Task: estimate the r²SCAN result for Re on Mo's site next to Se on S's site in 2H-MoS2 in P63/mmc (2H polytype, at the measured lattice, charge -1, atom: Re with 5 S at 2.34 to 2.42 Å, 1 Se at 2.54 Å and 2 Mo at 2.95 to 2.99 Å, part of the defect).
Answer: net Bader charge on Re in the ground state 0.83 e